crystal  symmetry  system  theory  remark  result
CuAl2  I4/mcm  F at a vacancy trap on the Cu sublattice, F next to 2 Al  r²SCAN  -  Bader charge on F -1.03 e; F Bader volume 10.8 Å³
Hf(OEt)4 adsorbed on bare Co(0001)  -  coverage 0.68 per nm², intact  r2SCAN+rVV10  -  shortest Hf-Co bond length between adsorbate and surface 2.69 Å; shortest O-Co bond length between adsorbate and surface 2.08 Å; largest change in d(Hf–O) from the free to the adsorbed molecule 0.204 Å; largest change in d(C–O) from the free to the adsorbed molecule 0.054 Å; largest change in C-C bond length on adsorption -0.010 Å
amorphous In-Ga-Zn oxide (In:Ga:Zn = 2:1:3)  -  Zn atom (neighbours O at 1.91, 1.97 and 2.08 Å; H at 1.61 Å; nearest metal Zn at 3.03 Å; 1.61 Å from the defect) at an O vacancy holding one H (charge -1; as H on metal; the missing O was bonded to 2 In and 1 Zn; nearest metals Zn at 1.8 Å, In at 2.1 Å, In at 2.3 Å, In at 3.3 Å and In at 3.4 Å)  LAK on r2SCAN geometries  such values missed their lab check; a learned potential made the glass; metals trap two of the electrons, and in HSE06 such forms are almost never as stable as charge +1; includes a lasting rearrangement of the glass; the sign means little, as η is near 1  C_Q (e²qQ/h) of ⁶⁷Zn 26.1 MHz; EFG asymmetry parameter η 0.87
hydrogen-passivated (2×1) reconstruction of the silicon (001) surface, outside the reaction site  -  reaction PH3(g) → PH2* + H* (dissociative adsorption; PH2 goes to the Si atom and H to the Ge atom) at the two atoms of one dimer (bare Si and bare Ge), 2.36 nm² cell  rev-vdW-DF2//r2SCAN+rVV10  r2SCAN+rVV10 missed its lab check on barriers  energy barrier measured from the adsorbed state 0.73 eV; transition state energy with respect to the isolated reactants -0.33 eV; activation energy of the reverse reaction 1.50 eV
molybdenite (MoS2)  P63/mmc  Y-on-Mo substitution  DD-RSH-CAM  -  closest yttrium–sulfur distance, charge state 0 2.57 Å; displacement of Y from the lattice site in charge state 0 0.03 Å
La3TiBi5  P63/mcm  r2SCAN structure  PBEsol + Boltzmann transport with a constant mean free path  not checked against measurements; without dispersion, so weakly bound layers or chains may lie too far apart  transverse orbital magnetoresistance Δρ/ρ at Bλ = 100 T nm (averaged over three axes) 3.6 %; transverse orbital magnetoresistance Δρ/ρ at Bλ = 1000 T nm (averaged over three axes) 61 %; longitudinal orbital magnetoresistance Δρ/ρ at Bℓ = 100 T nm, averaged over three axes 2.4 %; longitudinal orbital magnetoresistance Δρ/ρ at Bℓ = 1000 T nm, averaged over three axes 34 %
clean TiN(100) slab  -  Cl atom (bonded to Ti of the surface) of the adsorbed product of the step SiMe3Cl → SiMe3* + Cl*, coverage 0.86 per nm²  r2SCAN ΔSCF on r2SCAN+rVV10 geometries  not checked against measurements; the product may have lower forms  core-level Cl 2p3/2 binding-energy shift (relative to Cl bonded to Si in gaseous SiMe3Cl, after adding the adsorbate-free surface's work function) -4.37 eV; initial-state part of the Cl 2p3/2 shift (relative to Cl bonded to Si in gaseous SiMe3Cl, after adding the adsorbate-free surface's work function) -1.94 eV; final-state (screening) part of the Cl 2p3/2 shift (relative to Cl bonded to Si in gaseous SiMe3Cl, after adding the adsorbate-free surface's work function) -2.43 eV
monoclinic HfO2  P21/c  interstitial P, in the growth that favours it most, with chemical potentials relative to the elements of 0 eV for P  r2SCAN with HSE06 band edges  a lower state may be missing; not checked against measurements  formation energy at the VBM for charge state -3 18.23 eV; energy of defect formation with the Fermi level at the gap centre 2.83 eV
the reaction PH2* → PH* + H* on Ir(111)  -  -  rev-vdW-DF2  not checked against measurements  Δ_rE for separately adsorbed species -0.62 eV
the aqueous oxidation of the Ge-H bond of GeH(SiH3)F-H (a cluster model of SiGe) by peracetic acid  -  3 further explicit waters, etchant at 1 mol/L, multistep oxidation  ωB97M-V/C-PCM//B3LYP-D4  this method missed its lab check; B3LYP-D4 and ωB97M-V disagree, so the saddle may be misplaced; probably too high, as this functional overestimates saddles with a long O-O bond; ωB97M-V's barriers for Ge and SiGe are far above those from measured etch rates  Gibbs free energy of activation ΔG‡ at 25 °C for the greatest climb from the reactants or any previously reached minimum 133.0 kJ mol⁻¹; log₁₀(k_TST/s⁻¹) per bond (25 °C, [etchant] = 1 M) -10.5
a free-standing (010) film of 4 cation layers cut from polar orthorhombic (Pca21) Hf0.5Zr0.5O2  -  polar axis c, Hf and Zr in alternate planes, with 2 × (O replaced by 2 F) on each face per 27 Å² cell  one-shot HSE06 on r2SCAN+rVV10 orbitals and geometries  this method missed its lab check; it may have no barrier to the lower form; only metastable; the k-mesh can miss a band edge  ionization energy from the bulk VBM at the surface with the higher vacuum level 10.72 eV; bulk-based ionization potential (IP) of the surface with lower E_vac 8.62 eV
reaction BiBr2(g) + e⁻ → BiBr⁻(g) + Br(g)  -  -  ωB97M-V//ωB97X-D3(BJ)  not checked against measurements  thermochemical threshold at 0 K 0.40 eV
P6_3mc GaN with a substitutional O_N concentration of 9.2×10²⁰ cm⁻³ (2.08% of N sites)  -  periodic array of neutral dopants, at the undoped r2SCAN lattice, no spin-orbit coupling  LAK on r2SCAN geometries  not checked against measurements  E_F − E_C (rigid-band approximation, undoped host at the same electron concentration) 1.134 eV; g(E_F) of the undoped host in the rigid-band model at equal electron concentration 1.7e+21 per eV per cm³
aqueous complexation reaction [Hg(H2O)6]2+ + C2H3N3 = [Hg(C2H3N3)(H2O)5]2+ + H2O  -  ligand, in any protonation state: 1,2,4-triazole  ωB97M-V/SMD//B3LYP-D4 with 12 explicit outer waters plus a DLPNO-CCSD(T) correction found without them  the same calculation in ωB97M-V/SMD missed its lab check; the method's mean absolute error on like measurements is 2.3 log units  log K for binding at 25 °C 5.7
diamond cubic Si  Fd-3m  substitutional La  r2SCAN with HSE06 band edges  this method missed its lab check  max. stable charge state q 1 e; lowest stable defect charge state -1 e
wurtzite AlN with Mg on 8.33% of the cation sites and Ti on 8.33% of the cation sites  -  (0001) film at -1% biaxial strain, one quasi-random Al40Mg4Ti4N48 cell, single domain  r2SCAN+rVV10  this method missed its lab check  effective piezoelectric coefficient d33,f of a clamped film along the film normal 4.69 pm/V
HfF4  C2/c  -  r2SCAN+rVV10//rev-vdW-DF2  not checked against measurements; has imaginary modes  harmonic-phonon reaction enthalpy for formation from solid Hf and F2 gas (298 K, 1 bar) -4.101 eV atom⁻¹
bare W(110)  -  bis(cyclopentadienyl)dimethylhafnium adsorbed on a full inhibitor layer of acetic acid (bound by AcOH → C2H3O2* + ½ H2; 7.4 per nm²), 1.48 nm² cell, gas at 10 Pa  transition-state theory on rev-vdW-DF2//r2SCAN+rVV10  not checked against measurements; with estimated vibrations  log10(θ) at adsorption-desorption equilibrium for the intact molecule, 250 °C, reactions ignored -10.9
wet chemical oxidation of the Ge-Si bond in SiGe (cluster model GeF3-SiH3) by HO2⁻ in water  -  3 further explicit waters, etchant at 1 mol/L, multistep oxidation  PBE0-D3(BJ)/SMD//B3LYP-D4  this method missed its lab check; no saddle was found, so a constrained structure stands in for it; in ωB97M-V/SMD it lies below a neighboring minimum, so is no barrier from that side  Gibbs energy of the first transition state relative to the separated reactants (Si-O forms and Ge-Si breaks, 25 °C) 12.5 kJ/mol
formation of trigonal bipyramidal [NbO(OH)3(H2O)] (singlet) from distorted octahedral [NbO(OH)3(H2O)2] (singlet) in water  -  balanced by liquid water  LC-ωPBE-D3(BJ)/SMD//B3LYP-D4 with no outer waters  not checked against measurements  Gibbs energy change under standard-state conditions at 25 °C -3.2 kJ mol⁻¹
F_O in amorphous In-Ga-Zn-O (In:Ga:Zn = 3:1:1)  -  charge +1, as a fluoride ion, with F bonded to Ga at 2.20 Å, In at 2.31 Å, In at 2.48 Å, In at 2.49 Å  r²SCAN  a learned potential made the glass  ω_max of the defect (harmonic, host fixed) 298 1/cm; Bader charge q_Bader of that F -0.82 e
the gas-phase dissociation SnHBr → SnBr + H  -  -  CCSD(T)//ωB97X-D3(BJ)  not checked against measurements  D_0 2.50 eV
clean rutile SnO2(110)  -  Cl atom (in ClMoO2; bonded to Mo, and to Sn of the surface) of the adsorbed product of the step MoO2Cl2 → MoO2Cl* + Cl*, coverage 0.78 per nm²  HSE06 ΔSCF on r2SCAN+rVV10 geometries  its lab check passed, but had no case like this; the product may have lower forms  Cl 2p3/2 core-electron binding energy (CEBE) from the adsorbate-free substrate's vacuum level on a scale anchored to one measured line 205.63 eV
otherwise hydrogen-terminated 4H-SiC(0001) surface with steps one bilayer high  -  reaction SiH2(g) → SiH2* (addition to dangling bonds; one Si atom bonds to the bare site) at a bare C atom at a step's edge, a neighbouring C bears H, 2.62 nm² cell  r2SCAN+rVV10  not checked against measurements; a structure isn't fully relaxed  energy of reaction, from isolated reactants to product -3.20 eV
the gas-phase dissociative electron attachment e⁻ + InMe3(SMe2) → InMe3⁻ + Me2S  -  -  B2GP-PLYP-D3(BJ)//ωB97X-D3(BJ)  not checked against measurements  thermochemical threshold at 0 K 0.41 eV
[MoF(OH)2(H2O)3] (solvent: water)  -  octahedral, quartet  B3LYP-D4/C-PCM with no outer waters  -  largest harmonic vibrational wave number ν̃ 3816 1/cm
As dangling bond (backed by one As, one Ga and one In) with O in place of the As near the interface of Al2O3 on As-terminated In0.5Ga0.5As(001)  -  0.9 Å into the In0.5Ga0.5As from interface 1, the upper As-terminated (001) face of In0.5Ga0.5As against Al2O3  HSE  one site in one model; includes a wider rearrangement of the stack; not checked against measurements  passivation reaction energy (negative if exothermic) exchanging atoms with O2 molecules and grey As (Fermi level at mid-gap of In0.5Ga0.5As) -1.44 eV
unmodified Cu2O (111) surface  -  ordered monolayer of the carboxylic acid C11H5F17O2 (R-COOH → RCOO* + H*, R = 1H,1H,2H,2H-perfluorodecyl, H* on a surface anion)  optB88-vdW on rev-vdW-DF2 geometries  not checked against measurements; a non-stoichiometric surface may be more stable; a small difference, which magnifies errors; at one density or more, protons moved, so the layer isn't quite the equation's product; at one density or more, includes a rearrangement of the surface; at one density or more, the reference surface relaxed to a lower form  ΔE_rxn per additional molecule for a coverage change from 1.61 to 2.15 nm⁻² (exothermic if negative) -2.7 eV
amorphous In-Ga-Zn oxide (In:Ga:Zn = 1:3:6)  -  Ga atom (neighbours O at 1.85, 1.91 and 1.91 Å; H at 1.60 Å; nearest metal Zn at 2.84 Å; 1.6 Å from the defect) at an O vacancy holding one H (charge +1; as H on metal; the missing O was bonded to 1 Ga and 3 Zn; nearest metals Ga at 1.7 Å, Zn at 2.1 Å, Zn at 2.4 Å, Zn at 2.8 Å and Zn at 3.3 Å)  r2SCAN ΔSCF  not checked against measurements; a learned potential made the glass; without the cell's charged background, about 0.2 eV higher per unit of positive charge  Ga 2p XPS binding energy shift vs. the mean over Ga atoms in the defect-free film 0.41 eV
gas-phase reaction Ti(NMe2)3(OtBu) → Ti(NMe2)2(OtBu) + NMe2  -  -  ωB97M-V//PBE0-D3(BJ)  not checked against measurements; unsure, as CCSD(T) disagrees  bond dissociation enthalpy at 298 K 308.3 kJ mol⁻¹; Gibbs energy change on reaction at 298 K and 1 bar 249 kJ mol⁻¹; Gibbs energy change on reaction at 500 K and 1 bar 208 kJ mol⁻¹; Gibbs energy change on reaction at 700 K and 1 bar 167 kJ mol⁻¹
Ti(OMe)4 adsorbed on bare NiAl(110)  -  coverage 1.08 per nm², intact  r2SCAN+rVV10  -  shortest Ti-Ni bond length between adsorbate and surface 2.29 Å; shortest O-Al bond length between adsorbate and surface 1.84 Å; largest change in d(Ti–O) from the free to the adsorbed molecule 0.252 Å; largest change in d(C–O) from the free to the adsorbed molecule 0.026 Å
β-Si3N4  -  Ge-on-Si substitution, net spin 0 μB at charge 0 and 1 μB at charge -1  DD-r2SCAN  one charge is never the lowest (negative U)  generalized coordinate change ΔQ, charge states 0/-1 2.58 amu^½ Å; maximum atomic displacement between charge states 0 and -1 0.25 Å